Simulation summary

* (100)-oriented BiCsMg surface (space group P4/nmm, #129), d_slab = 7.5 Å: TM conduction band minimum below the vacuum level 2.74 eV